Calculated properties

We ran r²SCAN on an As substitutional on N (AsN) (4-fold site) in Hf2N2O (space group P21/m) (1 in every 16 substituted) (remark: doubtful: the cells may differ in a second way, such as a distortion that only some of them made, so their differences needn't come from the stated change) and found that its mean distance from the doped site to its 4 nearest neighbours is 2.643 Å.
When an As substitutional on O (AsO) in cubic yttrium(III) oxide (space group Ia-3) (1 in every 24 substituted) is calculated with HSE (remark: doubtful: a label or description may not fit the structure that was computed), the mean distance from the doped site to its 4 nearest neighbours is 2.597 Å.
We ran HSE on a Te substitutional on Ge (TeGe) in quartz-type germanium oxide (1 in every 9 substituted) and found that its mean distance from the doped site to its 4 nearest neighbours is 1.950 Å and its change in volume per atom is 4.630 %.
When Mg substituting for Mo in scheelite-type BaMoO4 (space group I41/a) (1 in 4) is calculated with GGA-PBEsol, the mean distance from the doped site to its 4 nearest neighbours is 2.020 Å and the change in volume per atom is -2.421 %.
We ran r²SCAN on Cr substituting for Zn in wurtzite ZnO (space group P63mc) (1 in 24) (remark: doubtful: the run may have ended in a false, metastable or unconverged electronic or spin state) and found that its mean distance from the doped site to its 4 nearest neighbours is 1.991 Å.
We ran HSE on an Y substitutional on vanadium (Y_V) in tetragonal scheelite bismuth orthovanadate (25% Y doping) and found that its mean distance from the doped site to its 4 nearest neighbours is 2.206 Å and its change in volume per atom is 5.734 %.
When a Pd substitutional on Nb (PdNb) in fergusonite yttrium niobate (1 in every 8 substituted) is calculated with HSE (remark: doubtful: the cells may differ in a second way, such as a distortion that only some of them made, so their differences needn't come from the stated change), the mean distance from the doped site to its 4 nearest neighbours is 1.915 Å.
We ran r²SCAN on an As substitutional on Mg (AsMg) in orthorhombic magnesium germanium nitride (space group Pna21) (25% As doping) (remark: doubtful: the cells may differ in a second way, such as a distortion that only some of them made, so their differences needn't come from the stated change) and found that its mean distance from the doped site to its 4 nearest neighbours is 2.307 Å.
When a Ca substitutional on Cu (CaCu) (site 2 of 3) in Cu2C3S3 (space group P-1) (1 in every 8 substituted) is calculated with GGA-PBEsol, the mean distance from the doped site to its 4 nearest neighbours is 2.787 Å and the change in volume per atom is -0.807 %.
When a Li substitutional on Na (LiNa) (site 1 of 2) in ZnNa2O2 (space group P21/c) (1 in every 16 substituted) is calculated with r²SCAN (remark: doubtful: the result may have an error that comes from the set-up or the analysis), the mean distance from the doped site to its 4 nearest neighbours is 2.166 Å.
We ran r²SCAN on Pb substituting for Al (site 2 of 2) in KAlS2 (space group C2) (1 in 8) and found that its mean distance from the doped site to its 4 nearest neighbours is 2.681 Å and its change in volume per atom is -2.426 %.
When a Ca substitutional on Cd (CaCd) in stannite SnCdCu2Te4 (1 in every 4 substituted) is calculated with HSE, the mean distance from the doped site to its 4 nearest neighbours is 3.017 Å and the change in volume per atom is 1.609 %.
When a P substitutional on O (PO) (site 2 of 2) in BiLa3O6 (space group R-3) (1 in every 24 substituted) is calculated with HSE, the mean distance from the doped site to its 4 nearest neighbours is 2.950 Å and the change in volume per atom is 1.327 %.
When a Cl substitutional on O (ClO) (site 2 of 5) in HfScLuO5 (space group Cmc21) (1 in every 20 substituted) is calculated with HSE (remark: doubtful: a label or description may not fit the structure that was computed), the mean distance from the doped site to its 4 nearest neighbours is 2.707 Å.
We ran r²SCAN on a Bi substitutional on Sn (BiSn) (4-fold site) in Sn2CaS4 (space group Ama2) (25% Bi doping) and found that its mean distance from the doped site to its 4 nearest neighbours is 2.717 Å and its change in volume per atom is -0.445 %.
We ran r²SCAN on Cl substituting for S in MgCd5STe5 (space group P3m1) (1 in 4) (remark: doubtful: a label or description may not fit the structure that was computed) and found that its mean distance from the doped site to its 4 nearest neighbours is 3.030 Å.
We ran r²SCAN on a substitutional Li impurity (LiGe) in hexagonal-diamond germanium (1.39% Li doping) (remark: doubtful: differences from other cells or methods may come from unequal k-meshes, smearings or other settings) and found that its mean distance from the doped site to its 4 nearest neighbours is 2.439 Å.
When an Au substitutional on Ge (AuGe) in beta-germanium(IV) nitride (space group P63/m) (1 in every 18 substituted) is calculated with HSE (remark: doubtful: two programs disagree under PBEsol), the mean distance from the doped site to its 4 nearest neighbours is 2.065 Å.
We ran r²SCAN on a Pb substitutional on Cu (PbCu) in Zr2CuLaN4 (space group P21/m) (1 in every 4 substituted) (remark: doubtful: a label or description may not fit the structure that was computed) and found that its mean distance from the doped site to its 4 nearest neighbours is 2.490 Å.
We ran HSE on As substituting for Al in Ca4Al6O13 (space group I-43m) (16.7% As) and found that its mean distance from the doped site to its 4 nearest neighbours is 2.049 Å and its change in volume per atom is -2.116 %.
When Sn substituting for Au in AuPO4 (space group C2/c) (1 in 6) is calculated with HSE (remark: doubtful: the cells may differ in a second way, such as a distortion that only some of them made, so their differences needn't come from the stated change), the mean distance from the doped site to its 4 nearest neighbours is 2.009 Å.
When a Cu atom occupying a B lattice site in silver tetracyanoborate (space group P-43m) (1 out of 4) is calculated with HSE, the mean distance from the doped site to its 4 nearest neighbours is 1.851 Å and the change in volume per atom is -1.370 %.
We ran r²SCAN on O substituting for N (site 2 of 2) in In6N2P3As (space group P3m1) (1 in 8) (remark: doubtful: a label or description may not fit the structure that was computed) and found that its mean distance from the doped site to its 4 nearest neighbours is 2.523 Å.
When a Sn substitutional on Ga (SnGa) (site 1 of 7) in ordered Ga0.875Al0.125P0.25Sb0.75 (space group R3m) (14.3% Sn doping) is calculated with r²SCAN, the mean distance from the doped site to its 4 nearest neighbours is 3.048 Å and the change in volume per atom is 1.461 %.
We ran r²SCAN on I substituting for Te (site 1 of 2) in LaYCu2O2Te2 (space group P4mm) (1 in 8) and found that its mean distance from the doped site to its 4 nearest neighbours is 3.487 Å and its change in volume per atom is 3.504 %.
We ran r²SCAN on a Ga substitutional on Si (GaSi) (site 1 of 3) in W3Nb2Si3C8 (space group P3m1) (16.7% Ga doping) (remark: doubtful) and found that its mean distance from the doped site to its 4 nearest neighbours is 2.007 Å.
When a Sn substitutional on Zn (SnZn) in ZnTe (zinc telluride) (space group P6422) (1 in every 12 substituted) is calculated with HSE (remark: doubtful: the cells may differ in a second way, such as a distortion that only some of them made, so their differences needn't come from the stated change), the mean distance from the doped site to its 4 nearest neighbours is 3.034 Å.
When a Se substitutional on Ag (SeAg) in tetragonal AIS (1 in every 8 substituted) is calculated with r²SCAN (remark: doubtful: a label or description may not fit the structure that was computed), the mean distance from the doped site to its 4 nearest neighbours is 2.896 Å.
When Cu substituting for Zn in Zn3N2 (space group Ia-3) (1 in 24) is calculated with r²SCAN (remark: doubtful: a label or description may not fit the structure that was computed), the mean distance from the doped site to its 4 nearest neighbours is 2.235 Å.
When a Cd substitutional on Y (CdY) in BiY2O2 (space group I4/mmm) (25% Cd doping) is calculated with r²SCAN (remark: doubtful), the mean distance from the doped site to its 4 nearest neighbours is 2.311 Å.
We ran r²SCAN on an In substitutional on Cd (InCd) (site 2 of 5) in ZnCd5S5Te (space group Cm) (10% In doping) (remark: doubtful: the k-mesh, or the interpolation on it, may be too coarse) and found that its mean distance from the doped site to its 4 nearest neighbours is 2.674 Å.
When W substituting for Cd in cinnabar CdTe (space group P3121) (1 in 12) is calculated with GGA-PBEsol, the mean distance from the doped site to its 4 nearest neighbours is 2.777 Å and the change in volume per atom is -5.885 %.